compound & symmetry & theory & remark & bulk over shear modulus & longitudinal sound speed [km/s] & transverse sound speed [km/s] & mean sound speed [km/s] & Debye temperature [K] & minimum lattice thermal conductivity [W/(m K)] \\
\hline
LaRu2SbN & Cmcm & DFT-r2SCAN & metallic, and in good metals electrons carry most of the heat & 2.61 & 5.06 & 2.55 & 2.86 & 324 & 0.82 \\
monoclinic Ca$_3$LaIr & C2/m & DFT-r2SCAN & metallic, and in good metals electrons carry most of the heat & 1.97 & 3.29 & 1.81 & 2.02 & 184 & 0.36 \\
tetragonal Cr$_3$Mn & P4/mmm & DFT-r2SCAN & metallic, and in good metals electrons carry most of the heat & 0.64 & 5.40 & 3.85 & 4.17 & 521 & 1.3 \\
hexagonal Zr$_3$Ta$_3$FeGa$_2$ & P$\bar{6}$2m & DFT-r2SCAN & metallic, and in good metals electrons carry most of the heat & 1.89 & 5.02 & 2.79 & 3.11 & 352 & 0.85 \\
tetragonal LaRuSb$_2$ & P4/nmm & r2SCAN+rVV10 & metallic, and in good metals electrons carry most of the heat & 1.75 & 4.28 & 2.44 & 2.71 & 276 & 0.60 \\
tetragonal Sr$_2$ScAu$_4$Ga$_3$ & P$\bar{4}$m2 & DFT-r2SCAN & metallic, and in good metals electrons carry most of the heat & 3.02 & 3.46 & 1.66 & 1.87 & 198 & 0.48 \\
orthorhombic Ta$_2$PtAl & Immm & DFT-r2SCAN & metallic, and in good metals electrons carry most of the heat & 2.37 & 4.61 & 2.39 & 2.68 & 316 & 0.82 \\
cubic AgIn$_5$O$_8$ & F$\bar{4}$3m & DFT-r2SCAN & - & 4.16 & 5.20 & 2.22 & 2.51 & 311 & 0.93 \\
C9H8Cl3NO2 & P-1 & r2SCAN+rVV10 & - & 2.21 & 3.44 & 1.83 & 2.04 & 273 & 0.79 \\
Sc5MgCu4 & P4/mmm & DFT-r2SCAN & metallic, and in good metals electrons carry most of the heat & 1.86 & 5.42 & 3.03 & 3.37 & 381 & 0.92 \\
Sc3RhCu2 & P-3m1 & DFT-r2SCAN & metallic, and in good metals electrons carry most of the heat & 2.63 & 5.29 & 2.66 & 2.98 & 346 & 0.90 \\
triclinic C$_6$H$_{11}$ClNO$_2$Rh & P$\bar{1}$ & r2SCAN+rVV10 & - & 2.92 & 2.77 & 1.34 & 1.51 & 206 & 0.64 \\